First-principles data

We ran r2SCAN on Zn₄RbSbAs₂ [P4/nmm, no. 129] and found that its formation energy is -0.3 eV atom⁻¹.